First-principles data

Task: estimate the r²SCAN result for zinc-blende ZnO.
Answer: density 5.70 g/cm³, energy above competing phases 9 meV/atom and cohesive energy 3.76 eV/atom
As measured, ZnO (P63mc) has a density of 5.66 g/cm³ (300 K) and a cohesive energy of 728.18 kJ/mol (atomisation enthalpy at 298 K).

Q: What does r²SCAN give for antiperovskite Fe3RhN?
A: The density is 8.36 g/cm³, the energy above competing phases is 42 meV/atom, the cohesive energy is 4.98 eV/atom and the states at Fermi level is 0.61 per eV per atom.

Task: estimate the r2SCAN+rVV10 result for InSnSiN3 [P6_3].
Answer: density 5.47 g/cm³, energy above competing phases 219 meV/atom and cohesive energy 4.58 eV/atom

Q: What does r²SCAN give for wolframite-type ScNbO4?
A: The density is 4.80 g/cm³, the energy above competing phases is -54 meV/atom and the cohesive energy is 7.00 eV/atom.

Q: What does r2SCAN+rVV10 give for AlSnO2 [P2_1/c]?
A: The density is 5.36 g/cm³, the energy above competing phases is 195 meV/atom, the cohesive energy is 5.50 eV/atom and the states at Fermi level is 0.09 per eV per atom.

Task: estimate the rev-vdW-DF2 result for Ge2Se3 [R-3m].
Answer: density 5.69 g/cm³, energy above competing phases 23 meV/atom and states at Fermi level 0.48 per eV per atom

Task: estimate the r²SCAN result for BaRuO4 [I4_1/amd].
Answer: density 4.89 g/cm³, energy above competing phases 57 meV/atom and cohesive energy 5.04 eV/atom

Q: What does r²SCAN give for Ba2Mg3O5 [Cmc2_1]?
A: The density is 4.89 g/cm³, the energy above competing phases is 45 meV/atom and the cohesive energy is 5.18 eV/atom.

Q: What does r²SCAN give for ScGe3N5 [Pnma]?
A: The density is 4.89 g/cm³, the energy above competing phases is 55 meV/atom and the cohesive energy is 4.96 eV/atom.

Task: estimate the r²SCAN result for Sn5Ge4 [C2/m].
Answer: density 5.53 g/cm³, energy above competing phases 31 meV/atom, cohesive energy 3.50 eV/atom and states at Fermi level 0.01 per eV per atom

Q: What does r²SCAN give for AgTeOF5 [P-1]?
A: The density is 4.82 g/cm³, the energy above competing phases is 8 meV/atom and the cohesive energy is 3.27 eV/atom.

Task: estimate the r²SCAN result for LaF [P-3m1].
Answer: density 5.58 g/cm³, energy above competing phases 48 meV/atom, cohesive energy 5.36 eV/atom and states at Fermi level 0.33 per eV per atom

Q: What does r²SCAN give for CaRu2O5 [P2_1/c]?
A: The density is 6.15 g/cm³, the energy above competing phases is 56 meV/atom, the cohesive energy is 5.30 eV/atom and the states at Fermi level is 0.25 per eV per atom.

Q: What does r²SCAN give for Mn2Al2Sn3Si2 [I4/mmm] (without spin polarization)?
A: The density is 5.92 g/cm³, the cohesive energy is 3.71 eV/atom and the states at Fermi level is 0.457 per eV per atom.

Q: What does r2SCAN+rVV10 give for Sc(H2PO4)3 [R3c]?
A: The density is 2.09 g/cm³, the energy above competing phases is 9 meV/atom and the cohesive energy is 4.93 eV/atom.

Task: estimate the r²SCAN result for InTaN [P-3m1].
Answer: density 10.08 g/cm³, energy above competing phases 579 meV/atom, cohesive energy 5.37 eV/atom and states at Fermi level 0.60 per eV per atom

Q: What does r²SCAN give for Y2Mn3Ga [R-3m]?
A: The density is 5.72 g/cm³, the energy above competing phases is 57 meV/atom, the cohesive energy is 3.73 eV/atom and the states at Fermi level is 0.74 per eV per atom.

Task: estimate the r2SCAN+rVV10 result for IrTeF7 [C2/m].
Answer: density 5.14 g/cm³, energy above competing phases 84 meV/atom and cohesive energy 3.69 eV/atom

Q: What does r2SCAN+rVV10 give for NbRuWTe6 [P21]?
A: The density is 7.86 g/cm³, the energy above competing phases is 37 meV/atom, the cohesive energy is 4.42 eV/atom and the states at Fermi level is 0.26 per eV per atom.

Task: estimate the r²SCAN result for NiZn2Al [Amm2] (without spin polarization).
Answer: density 6.63 g/cm³, cohesive energy 3.08 eV/atom and states at Fermi level 0.344 per eV per atom

Task: estimate the r²SCAN result for NaSrNbVO6 [Fdd2].
Answer: density 4.90 g/cm³, energy above competing phases 33 meV/atom and cohesive energy 5.97 eV/atom

Task: estimate the r²SCAN result for Pd8As [Cmmm].
Answer: density 11.06 g/cm³, energy above competing phases 10 meV/atom, cohesive energy 4.14 eV/atom and states at Fermi level 0.82 per eV per atom

Q: What does r²SCAN give for SrPbSb2O8 [P-1]?
A: The density is 6.88 g/cm³, the energy above competing phases is 116 meV/atom and the cohesive energy is 4.39 eV/atom.

Q: What does r²SCAN give for CaCl2 [Fm-3m]?
A: The density is 2.45 g/cm³, the energy above competing phases is 44 meV/atom and the cohesive energy is 4.25 eV/atom.
When CaCl2 (Pnnm) is measured, the density is 2.1 g/cm³ (298 K) and the cohesive energy is 4.17 eV per atom (heats of formation).